reaction Mo(CH2CHCH2)Cp(CO)2* → Mo(CH2CHCH2)(CO)2* + (Cp)* on Mo(110) precovered with 1.7 (Cp) per nm², 1.75 nm² cell
functional: rev-vdW-DF2
remark: this method missed its lab check on clean surfaces' barriers; a lower path may have been missed; only an estimate, as no saddle converged; DFT didn't follow the whole path
transition-state energy relative to the gas-phase reactant: -2.44 eV

diamond cubic Si, substitutional B atom complexed with a substitutional In atom, net spin 1 μB at charge -1 and 0 μB at charge -2
functional: DD-r2SCAN
remark: the pair isn't bound at some charges
mass-weighted displacement ΔQ between charge states -1 and -2: 1.39 amu^½ Å
ΔR$_{max}$ between charge states -1 and -2: 0.09 Å

the gas-phase dissociative ionization e⁻ + Si(SiH3)Cl3 → Si(SiH3)Cl2⁺ + Cl + 2 e⁻
functional: B2GP-PLYP-D3(BJ)//ωB97X-D3(BJ)
remark: not checked against measurements
E$_{th}$ (thermochemical, 0 K): 11.75 eV

reduced-density amorphous InGaZnO$_{4}$ (ρ = 5.24 g cm⁻³), O atom (bonded to 2 Ga and 1 Zn; 3.26 Å from the defect) at interstitial H (charge +1; as a hydroxyl; nearest metals Zn at 2.4 Å, Zn at 2.5 Å, In at 2.7 Å, Ga at 3.5 Å and In at 3.6 Å)
functional: r2SCAN meta-GGA
remark: such values missed their lab check; a learned potential made the glass
electric quadrupole coupling constant C_Q of the O-17 nucleus: 3.92 MHz
electric-field-gradient (EFG) asymmetry η: 0.72

amorphous SiO2 with 4.1 OH per nm², reaction O-[C4H12NSi]* + WF6 → O-WF5* + [C4H12NSi]F at a full inhibitor layer of bis(dimethylamino)dimethylsilane (bound by SiMe2(NMe2)2 + H* → SiC4H12N* + C2H7N; 2.1 per nm²), 1.45 nm² cell, gas at 10 Pa
functional: transition-state theory on optB88-vdW//r2SCAN+rVV10
remark: not checked against measurements; one patch of a glass that a learned potential made; the slab has a lower form; with estimated vibrations
log₁₀ of the net reaction rate per surface site (s⁻¹) at 250 °C, side reactions ignored: -12.7
log₁₀ of the net reaction rate per surface site (s⁻¹) at 400 °C, side reactions ignored: -10.1
log₁₀ of the net reaction rate per surface site (s⁻¹) at 550 °C, side reactions ignored: -8.5

C in Fd$\bar{3}$m, substitutional K atom, charge +1, 2 unpaired electrons, no free-carrier scattering, 1e20 defects/cm³, 300 K, relaxation-time approximation
functional: HSE06 (partly with r2SCAN force constants) + T-matrix and Boltzmann transport
remark: the same calculation in r2SCAN missed its lab check on dopants that give free carriers; leaves out scattering by the defect's spin or reorientation; from a small supercell, whose images affect the defect strongly; rough, as it relaxed to another structure than r2SCAN's; that move may be an artifact of one k-point
ν at 50% cumulative κ$_{L}$: 8.4 THz
cutoff phonon mean free path for 50% accumulation of κ$_{lat}$: 320 nm

gaseous IrOCl3, name: trichlorooxoiridium
functional: PBE0-D3(BJ)//ωB97X-D3(BJ)
remark: not checked against measurements; a ground state's spin is unsure; lacks the spin-orbit correction
anion vertical electron detachment energy (VEDE): 4.52 eV

F* on Si/Ti-terminated Ti$_{5}$Si$_{3}$(0001)
functional: detailed balance with unit sticking on rev-vdW-DF2
remark: this method missed its lab check on binding energies; the program warned about an electronic state
log10(k$_{des}$/s⁻¹) at 200 °C: -53.7
log10(k$_{des}$/s⁻¹) at 300 °C: -41.8
log10(k$_{des}$/s⁻¹) at 400 °C: -33.3

vacancy-compensated ZrO$_{2}$:Y (space group P42/nmc, 12.5 at.% Y on a cation basis, 3.12% of O sites empty, dopants successively filling neighboring cation planes ⊥ b of the polar phase), stress-free, Zr28Y4O62 cell
functional: r2SCAN+rVV10
remark: this method missed its lab check; the polar phase is strongly distorted
total energy difference with respect to the polar Pca2_1 polymorph: -20.1 meV per formula unit

zincblende AlAs, As-site F, neutral, F relaxed off the site, like an interstitial beside a vacancy, 1e20 defects/cm³
functional: r2SCAN + T-matrix and Boltzmann transport
remark: this method missed its lab check
lattice thermal conductivity at 300 K with defect scattering from the mass difference only: 60.9 W m⁻¹ K⁻¹
lattice thermal conductivity κ$_{L}$ at 300 K including only the force-constant perturbation of the defect: 27.5 W m⁻¹ K⁻¹

H at a (20$\bar{2}$1)[1$\bar{2}$10] STGB in hcp Ru, interstitial, 4.18 solute atoms per nm²
functional: PBEsol + Landauer transport
remark: the same calculation in r2SCAN missed its lab check on pure metals' clean boundaries; may not be converged
change in specific resistance relative to the clean grain boundary: 0.017 fΩ m²
area-specific resistance: 0.489 fΩ m²
1 − T̄ (T̄ = mean electron transmission probability): 42.3 %
Landauer conductance per unit area: 0.8637 ×10¹⁵ S/m²

Al adatom defect on a suspended 1T-PtSe$_{2}$ monolayer
functional: HSE06 hybrid DFT
remark: depends on the cell's size; the same atoms are lower as another defect; not checked against measurements
binding energy of the free neutral atom to the sheet (positive if bound): 2.36 eV